With PBEsol, we obtain for N substituting for O in α-quartz GeO2 (P3221) (16.7% N) a c-axis lattice parameter of 5.688 Å. Calculations on the (11-20) face of CuPt-ordered In0.5Ga0.5Sb (R3m) (6.7 Å film) with PBEsol yield a mean nearest-neighbor separation of 2.692 Å, a slab thickness between the outermost nuclei of 5.161 Å and a shortest interatomic distance d_min of 2.635 Å. With GFN1-xTB (tight binding), we obtain for orthorhombic ordered Si0.5Ge0.5 (Pmma) a calculated HOMO-LUMO gap of 0.000 eV. Calculations on the (100) face of monoclinic Pd2Ni5 (C2/m) (8.3 Å film) with LDA yield a surface energy per unit area of 2.45 J m⁻².